crystal & symmetry & theory & bare conduction-electron plasma energy E_p [eV] & energy of the lowest-lying plasmon [eV] & plasmonic quality factor −ε_1/ε_2 at 633 nm & absorptance averaged over the solar spectrum in the opaque limit [%] & visible light transmission (VLT) through a 10 nm film [%] & average interband dielectric loss factor ε″ over the 800–2500 nm band \\
\hline
Nb3Ni20B6 & Fm-3m, #225 & r2SCAN & 2.38 & 20.28 & 0.10 & 40 & 17 & 44 \\